With r²SCAN+rVV10, we obtain for BiMgO4B in Pnma a change of the mean refractive index with pressure of 9.30 10⁻³ per GPa, a largest stress-optic coefficient of 12.32 per TPa, a largest acousto-optic figure of merit for longitudinal sound of 18.2 10⁻¹⁵ s³/kg and a largest Brillouin figure n⁷p²/ρv of 355.2 10⁻⁹ m² s/kg.

With r2SCAN meta-GGA, we obtain for TlSeH in Cmc21 a net moment of 0.00 μB/atom.

In experiments on PbS (Fm-3m), the cohesive energy is 570 kJ/mol (heats of formation). In experiments on PbS (cubic, Fm-3m), the density is 7500 kg/m³ (299 K). With r2SCAN meta-GGA, we obtain for PbS in P63/mmc a density of 7.36 g/cm³ and a cohesive energy of 3.49 eV/atom.

With DFT (PBEsol), we obtain for Al2OsRu in Fm-3m (wavelength: 633, thickness: 10) a least plasma energy over polarisations of 8.16 eV, a ratio of the second-greatest to the greatest of the three principal plasma energies of 1, a width of the clear window above the lowest plasmon of 0.00 eV, a reflectance at 633 nm of 70 %, a plasmonic quality −ε1/ε2 at 633 nm of 1.89 and a lightness L* of 63.